DFT (LDA) predicts that PtIrCo (P3m1) (remark: not the ground state) has a density of states within about 0.4 eV of the Fermi level of 1.358 states/eV per atom, a spin polarisation near the Fermi level of -8.39 % and a largest spin moment on one atom of 1.336 μB.

DFT (LDA) predicts that GaNiZn2Sb2 (P-4m2) (2 + 2 superlattice) has a density of states within about 0.4 eV of the Fermi level of 0.393 states/eV per atom.

DFT-PBEsol predicts that LaZn2 (P6/mmm) has a density of states within about 0.4 eV of the Fermi level of 0.794 states/eV per atom.

PW91 predicts that MoNi3 (Pmmn) has a density of states within about 0.4 eV of the Fermi level of 0.849 states/eV per atom.

DFT-PBEsol gives Co2PdPtNi4 (P2/m) (2 + 2 superlattice) a density of states within about 0.4 eV of the Fermi level of 1.342 states/eV per atom, a spin polarisation near the Fermi level of -65.60 % and a largest spin moment on one atom of 1.790 μB.

rSCAN gives Zr2CS MAX phase (P63/mmc) a density of states within about 0.4 eV of the Fermi level of 0.236 states/eV per atom.

revTPSS predicts that TaMoW6 (R-3m) (2 + 2 superlattice) has a density of states within about 0.4 eV of the Fermi level of 0.427 states/eV per atom.

DFT (LDA) gives MoN (P63/mmc) a density of states within about 0.4 eV of the Fermi level of 0.393 states/eV per atom.

DFT (LDA) gives Tl2AlGaSe2Te2 (R3m) (2 + 2 superlattice) a density of states within about 0.4 eV of the Fermi level of 0.162 states/eV per atom.

PW91 predicts that Mg2AuAgZn2 (P-6m2) has a density of states within about 0.4 eV of the Fermi level of 0.279 states/eV per atom.

DFT-PBEsol gives Heusler VCo2Sn (remark: doubtful) a density of states within about 0.4 eV of the Fermi level of 0.932 states/eV per atom and a spin polarisation near the Fermi level of 39.58 %.

WC gives TiPtSiGe (P21) (2 + 2 superlattice) (remark: doubtful: differences from other cells or methods may come from unequal k-meshes, smearings or other settings) a density of states within about 0.4 eV of the Fermi level of 0.440 states/eV per atom.

DFT-PBEsol predicts that CoCu (P4/mmm) (3 + 3 superlattice) has a density of states within about 0.4 eV of the Fermi level of 0.868 states/eV per atom, a spin polarisation near the Fermi level of -62.90 % and a largest spin moment on one atom of 1.732 μB.

DFT-PBEsol gives Nb2AsP (Imm2) a density of states within about 0.4 eV of the Fermi level of 0.298 states/eV per atom.

DFT-PBE predicts that Ta2Nb2CN2 (Pmm2) (2 + 2 superlattice) (remark: doubtful: the k-mesh, or the interpolation on it, may be too coarse) has a density of states within about 0.4 eV of the Fermi level of 0.413 states/eV per atom.

PBE+D3+SOC predicts that AlGaNAs (P3m1) has a density of states within about 0.4 eV of the Fermi level of 0.109 states/eV per atom.

DFT-r2SCAN gives Pd4SnPbGe2 (P21) (2 + 2 superlattice) a density of states within about 0.4 eV of the Fermi level of 0.286 states/eV per atom.

DFT-PBEsol predicts that Ti2Ga (P63/mmc) has a density of states within about 0.4 eV of the Fermi level of 1.056 states/eV per atom.

DFT-PBEsol predicts that AlFe2 (Fd-3m) has a density of states within about 0.4 eV of the Fermi level of 0.979 states/eV per atom, a spin polarisation near the Fermi level of 14.37 % and a largest spin moment on one atom of 1.568 μB.

r²SCAN+rVV10 gives LiMgBi (P4/nmm) a density of states within about 0.4 eV of the Fermi level of 0.155 states/eV per atom.

DFT-PBE gives Fe2CoNiB4 (Pm) (2 + 2 superlattice) a density of states within about 0.4 eV of the Fermi level of 0.589 states/eV per atom, a spin polarisation near the Fermi level of -37.82 % and a largest spin moment on one atom of 0.911 μB.

PBE+D2 gives Co2AgPd (P-6m2) (1 + 1 superlattice) a density of states within about 0.4 eV of the Fermi level of 1.084 states/eV per atom, a spin polarisation near the Fermi level of -72.94 % and a largest spin moment on one atom of 1.862 μB.

DFT-r2SCAN predicts that Ti2TaVMo2 (Imm2) (1 + 1 superlattice) has a density of states within about 0.4 eV of the Fermi level of 0.795 states/eV per atom.

DFT (LDA) predicts that Be8Cu2MgCd (P-4m2) (1 + 1 superlattice) (remark: doubtful) has a density of states within about 0.4 eV of the Fermi level of 0.174 states/eV per atom.

DFT-PBEsol gives Sc2ZrAs2SeS (Pmm2) (2 + 2 superlattice) a density of states within about 0.4 eV of the Fermi level of 0.358 states/eV per atom.

DFT-r2SCAN gives MoWGe2Si2 (C2/m) (2 + 2 superlattice) a density of states within about 0.4 eV of the Fermi level of 0.136 states/eV per atom.

RPBE predicts that Ni2SeS (P-6m2) (1 + 1 superlattice) has a density of states within about 0.4 eV of the Fermi level of 0.792 states/eV per atom.

DFT-PBE gives SrGaSi (Pmna) (2 + 2 superlattice) a density of states within about 0.4 eV of the Fermi level of 0.448 states/eV per atom.

optB88-vdW predicts that LaPd2Ga2 (P4/nmm) has a density of states within about 0.4 eV of the Fermi level of 0.677 states/eV per atom.

DFT (LDA) gives WSiGe (Cmmm) (1 + 1 superlattice) a density of states within about 0.4 eV of the Fermi level of 0.198 states/eV per atom, a shear modulus (Hill average) of 179.7 GPa, a Young's modulus (Hill average) of 423.3 GPa, a Poisson's ratio (Hill average) of 0.178, a longitudinal speed of sound in a polycrystal of 6.358 km/s and a transverse speed of sound in a polycrystal of 3.978 km/s.

DFT-PBE predicts that LaCeCu2Sn2 (P-3m1) (1 + 1 superlattice) (remark: doubtful: the average over energy may be far from the value at the Fermi level itself, and can even change the other way) has a density of states within about 0.4 eV of the Fermi level of 1.205 states/eV per atom and a spin polarisation near the Fermi level of 50.22 %.

DFT-r2SCAN predicts that AgCu3Ni2Sn2 (Pmm2) has a density of states within about 0.4 eV of the Fermi level of 0.440 states/eV per atom.